- In$_{10}$SnS$_{14}$(102) (Pm): r2SCAN+rVV10 (remark: may be polar) surface formation energy 0.51 J/m²
- Fe$_{7}$As$_{17}$(110) (C2/m): DFT-r2SCAN surface formation energy 0.87 J/m²
- LiVCoGe(100) (F-43m): DFT-r2SCAN surface formation energy 1.28 J/m²
- Ta$_{3}$Fe$_{3}$BiSb$_{2}$(11-20) (P3m1), treated as non-magnetic: DFT-PBEsol surface formation energy 2.19 J/m²
- Fr2Nd2MgCdPo6 (P3m1), (11-20) surface: r2SCAN+rVV10 surface formation energy 0.42 J/m²
- Sn2Ge (C2/m), (310) surface: DFT-r2SCAN surface formation energy 0.80 J/m²
- YFe$_{2}$B$_{2}$(001) (I4/mmm): DFT-r2SCAN surface formation energy 2.10 J/m²
- SrCu$_{2}$Ni$_{2}$F$_{12}$(110) (Pn-3): r2SCAN+U (remark: may be polar) surface formation energy 0.88 J/m²
- NiTh4N4 (I4/mmm), (110) surface, no spin: DFT-r2SCAN surface formation energy 1.27 J/m²
- LiCaFeF6 (P-31c), (11-20) surface: DFT-r2SCAN surface formation energy 0.73 J/m²
- A15 Nb3Si (Pm-3n), (100) surface: DFT-r2SCAN surface formation energy 2.27 J/m²
- K$_{3}$NaAg$_{4}$(NO$_{3}$)$_{4}$F$_{4}$(100) (Pm): DFT-r2SCAN surface formation energy 0.27 J/m²
- Zr$_{2}$Ir$_{3}$Pt$_{3}$(010) (Pmmm): DFT-r2SCAN surface formation energy 2.73 J/m²
- ScGaAl$_{2}$O$_{6}$(001) (Pna2$_{1}$): DFT-r2SCAN (remark: may be polar) surface formation energy 2.03 J/m²
- NaCaSb(101) (P4/nmm): DFT-r2SCAN surface formation energy 0.54 J/m²
- ZrMo$_{3}$B$_{2}$C$_{2}$(111) (Amm2): DFT-r2SCAN surface formation energy 2.00 J/m²
- calcium nickel nitride(001) (P4$_{2}$/mmc), treated as non-magnetic: DFT-PBEsol surface formation energy 1.43 J/m²
- NiGaAl (F-43m), (211) surface, no spin: DFT-r2SCAN surface formation energy 1.45 J/m²
- Ti$_{2}$CrCoAs$_{2}$(20-1) (P2$_{1}$/m): r2SCAN+rVV10 surface formation energy 2.15 J/m²
- Cr$_{6}$SbSe$_{5}$(21-30) (P-62m): r2SCAN+rVV10 surface formation energy 0.84 J/m²
- TiMnSi(210) (Pnma): DFT-r2SCAN surface formation energy 1.92 J/m²
- wurtzite cadmium oxide(10-10): DFT-r2SCAN surface formation energy 0.90 J/m² [experimental value: CdO (Fm-3m): mean surface energy = 0.5 J/m² (rough surface enthalpy from heat of dissolution of powder, heat of solution calorimetry)]
- TaMn$_{6}$Pd(211) (Amm2): DFT-r2SCAN surface formation energy 1.83 J/m²
- Li2InGaSe4 (I-4), (102) surface: r2SCAN+rVV10 surface formation energy 0.60 J/m²
- WMoB(101) (P4/mbm): DFT-r2SCAN surface formation energy 3.39 J/m²
- NaBaPoBr (P4/nmm), (102) surface: DFT-r2SCAN surface formation energy 0.24 J/m²
- Sr2CoN2 (I4/mmm), (110) surface: DFT-r2SCAN surface formation energy 0.62 J/m²
- CrNb$_{2}$N$_{3}$(10-12) (P-62m): DFT-r2SCAN surface formation energy 2.29 J/m²
- CdIn$_{2}$SnAs$_{4}$(103) (I-42m): r2SCAN+rVV10 surface formation energy 0.74 J/m²
- TiNb$_{2}$MoAs$_{4}$(10-1) (Pm): DFT-r2SCAN surface formation energy 1.36 J/m²
- GaBS$_{3}$(20-25) (R-3c): DFT-r2SCAN surface formation energy 0.15 J/m²
- dicalcium silicate(312) (I-42d): DFT-r2SCAN surface formation energy 1.21 J/m²